First-principles data

C₇H₆N₂S₈ in C2, #5
functional: r²SCAN+D3(BJ)
mean distance from the S site to its first shell of neighbours: 1.552 Å

SiTiZr in P4/nmm, #129
functional: HISS
density of states within about 0.2 eV of the Fermi level: 0.582 states/eV per atom

B₂N₃Sc in P6₃/m, #176
functional: r²SCAN+rVV10
density: 3.000 g/cm³
mean distance to the nearest neighbour: 1.549 Å
lattice constant a: 4.853 Å
lattice constant c: 5.893 Å
mean distance from the Sc site to its 3 nearest neighbours: 2.050 Å

Pb7SiC4 in P3m1
functional: TPSS
theoretical band gap: 0.00 eV

niobium disulfide (NbS₂) in P6̄m2, #187, at a pressure of 1 GPa
functional: rev-vdW-DF2
volume: 20.2 Å³/atom

AlO₆Sc₃ in R3, #146
functional: PBEsol
volume: 10.7 Å³/atom

BeGe₂N₄Zn in Ama2, #40
functional: r2SCAN
volume: 10.3 Å³/atom

Au₆Co in R3̄m, #166
functional: EAM (force field)
elastic constant C44: 26.78 GPa
Poisson's ratio (Hill average): 0.412

Bi₂GaSr in P4/mmm, #123
functional: PBEsol
formation energy: -0.44 eV/atom

Ni₅Pt₄ in I4/mmm, #139
functional: PBEsol
remark: doubtful
net magnetic moment: 0.49 μB/atom

In₂NbRu₈Sc₅ in P2/m, #10
functional: PBEsol
remark: without LO-TO splitting
highest zone-center phonon frequency: 295 cm-1

CaSc2SiO6 in Cc, on the lattice of CaAl2SiO6
functional: HSE06
theoretical smallest direct gap: 6.500 eV